Compound, Symmetry, Functional, Remark, Result
Y4PtTe, "P21/m, monoclinic", hybrid DFT (HSE06), -, computed band gap 0.00 eV
Ta4VSi3 (100) surface, "I4/mcm, tetragonal", DFT (r2SCAN), -, surface energy 2.83 J/m²
Sr2Pt7Al12, "P-6, hexagonal", RPBE, +0.17 eV on another face, adsorption energy of CH3 by RPBE 0.38 eV
Sr-gehlenite (Sr2Al2SiO7), "Cmm2, orthorhombic", hybrid DFT (HSE06), -, volume 13.6 Å³ per atom